Calculated properties

According to PBEsol (partly with r2SCAN force constants) + T-matrix and Boltzmann transport, the N vacancy in beta-Si₃N₄ (N position 2c on the triad axis, defect charge +1, n_defect = 1 × 10²⁰ cm⁻³, carrier–phonon scattering omitted, orientation-averaged) (remark: the same calculation in r2SCAN missed its lab check on dopants that give free carriers; the defect's scattering is probably a little low; this method makes the pure crystal's conductivity far too high; a lower structure may have been missed; this charge state may not be the stable one) has an added thermal resistivity at 300 K of 5.2 m K/kW.